DFT results

RhCu2Al4 in I4/mmm by DFT-r2SCAN → phonon-limited resistivity at 300 K 12.2 μΩ cm